First-principles data

- one F atom replacing one O atom in amorphous In-Zn oxide (In:Zn atomic ratio 1:1), first shell of the O site before the defect is introduced: Zn at 1.97 Å, In at 2.17, 2.17 and 2.22 Å: DD-PBE0 (remark: a learned potential made the glass; not checked against measurements; one site in one model) reaction energy for filling the oxygen vacancy with ½F2 (charge state +2 → +1, Fermi level at the CBM, negative if favorable) -5.19 eV
- Cl_O defect in a-In-Ga-Zn-O with a cation ratio of In:Ga:Zn = 1:1:2, on the oxygen site formerly bound to zinc at 1.98 and 2.13 Å and to indium at 2.11 and 2.21 Å: hybrid DFT (HSE06) (remark: a learned potential made the glass; not checked against measurements; one site in one model; includes a lasting rearrangement of the glass) reaction energy for filling the oxygen vacancy with ½Cl2 (charge state +2 → +1, Fermi level at the CBM, negative if favorable) -2.08 eV
- one N atom replacing one O atom in amorphous Ga-Zn oxide (Ga:Zn atomic ratio 1:1), site mean: DD-PBE0 (remark: a learned potential made the glass; not checked against measurements, and a related check on crystals missed) reaction energy for filling the oxygen vacancy with ½N2 (charge state 0 → -1, Fermi level at the CBM, negative if favorable) -1.01 eV, reaction energy for filling the oxygen vacancy with ½N2 (charge state +2 → -1, Fermi level at the CBM, negative if favorable) -3.30 eV
- F_O defect in amorphous InGaZnO4 with a low mass density of 5.24 g cm⁻³, in place of an O atom that was bonded to two Zn (1.99, 2.00 Å) and two In (2.05, 2.16 Å): DD-PBE0 (remark: a learned potential made the glass; not checked against measurements; one site in one model; includes a lasting rearrangement of the glass) reaction energy for filling the oxygen vacancy with ½F2 (charge state 0 → +1, Fermi level at the CBM, negative if favorable) -3.80 eV
- one F atom replacing one O atom in amorphous Ga-Zn oxide (Ga:Zn atomic ratio 2:1), O site, originally CN = 3 with r(O–Ga) = 1.84, 1.88 Å and r(O–Zn) = 1.96 Å: DD-PBE0 (remark: a learned potential made the glass; not checked against measurements; one site in one model; includes a lasting rearrangement of the glass) reaction energy for filling the oxygen vacancy with ½F2 (charge state 0 → +1, Fermi level at the CBM, negative if favorable) -3.80 eV, reaction energy for filling the oxygen vacancy with ½F2 (charge state +2 → +1, Fermi level at the CBM, negative if favorable) -6.09 eV
- one Cl atom replacing one O atom in amorphous Ga-Zn oxide (Ga:Zn atomic ratio 1:5), site mean: HISS (remark: a learned potential made the glass; not checked against measurements) reaction energy for filling the oxygen vacancy with ½Cl2 (charge state 0 → +1, Fermi level at the CBM, negative if favorable) -1.76 eV